| Formula | Case | Method | Remark | log10 k (k in s⁻¹, reaction from the adsorbed state, 25 °C) | log10 k (k in s⁻¹, reaction from the adsorbed state, 250 °C) | log10 k (k in s⁻¹, reaction from the adsorbed state, 600 °C) |
|---|---|---|---|---|---|---|
| OH-terminated α-quartz SiO2(0001) (geminal silanols, 9.7 OH/nm²) | etch step (*O)Si(OH)3 + H2O(g) + H2O(g) → *OH + H2O(g) + Si(OH)4(g) (H2O breaking the last Si-O back bond, with a second H2O as the proton's relay; once the site has reacted with 1 H2O), 1.44 nm² surface cell | transition-state theory on HSE06-D3(BJ)//r2SCAN+rVV10 with a CCSD(T) cluster correction | r2SCAN+rVV10 missed its lab check on barriers; a higher saddle may lie on the way | -30.8 | -12.9 | -3.4 |